Simulation summary

formula	space group	case	functional	result
In2Al5P7	R3m	-	PET-OMAD-S (machine-learned potential)	min. optical phonon freq. at Γ (imag. as negative) 36.59 cm-1
NaBeAs	P63/mmc	+2% biaxial strain in the (10-10) plane	DFT (PBEsol)	min. optical phonon freq. at Γ (imag. as negative) 60.33 cm-1
Hg2Mg2S3Te	P4mm	-	PET-OMat-S (machine-learned potential)	min. optical phonon freq. at Γ (imag. as negative) 21.16 cm-1
Hg2Cd2S3Se	P4/mmm	-	MACE-MPA-0 (machine-learned potential)	min. optical phonon freq. at Γ (imag. as negative) 31.30 cm-1
Pt3Ni4Cu	I4/mmm	-	DFT (PBEsol)	min. optical phonon freq. at Γ (imag. as negative) 93.24 cm-1
Ta2RuGe2	P4/mbm	-	DFT (PBEsol)	min. optical phonon freq. at Γ (imag. as negative) 63.15 cm-1
BaSrLi2P2	P-3m1	-	DFT-LDA	min. optical phonon freq. at Γ (imag. as negative) 79.25 cm-1
Nb3Mo2VC2N4	Cm	-	MACE-MPA-0 (machine-learned potential)	min. optical phonon freq. at Γ (imag. as negative) 85.24 cm-1
Cd2Si	Fm-3m	-	PET-OMAD-S (machine-learned potential)	min. optical phonon freq. at Γ (imag. as negative) 104.2 cm-1
CsCoBr3	P63/mmc	-	MACE-MPA-0 (machine-learned potential)	min. optical phonon freq. at Γ (imag. as negative) 31.06 cm-1
Pb2Hg2SeTe3	Cm	-	MACE-MPA-0 (machine-learned potential)	min. optical phonon freq. at Γ (imag. as negative) 13.30 cm-1
VNi6Si	P4/mmm	-	DFT (PBEsol)	min. optical phonon freq. at Γ (imag. as negative) 152.5 cm-1
K2SiBr6	I4/m	-	PET-OMat-S+D3(BJ) (machine-learned potential)	min. optical phonon freq. at Γ (imag. as negative) 23.98 cm-1
V2GaC	R-3m	-	HSE06 hybrid DFT	min. optical phonon freq. at Γ (imag. as negative) 129.8 cm-1
K2Li2HfS4	C2/m	-	DFT (PBEsol)	min. optical phonon freq. at Γ (imag. as negative) 70.45 cm-1; mean high-frequency relative permittivity 5.249; n_avg (long-wavelength limit, mean over directions) 2.291
SiGe	P-6m2	-	PET-MAD-S 1.6 (machine-learned potential)	min. optical phonon freq. at Γ (imag. as negative) 65.29 cm-1